Computed values

Compound	Symmetry	Case	Method	Lower N vibrational frequency ħω normal to the jump path in a rigid host lattice [meV]	Higher vibrational energy ħω of N perpendicular to the migration path (host atoms fixed) [meV]
CTi	Fm3̄m	Nᵢ migration, equilibrium configuration N replacing C (host C ejected), highest transition state for diffusion in 3D, 1-fold C coordination	r2SCAN	76	91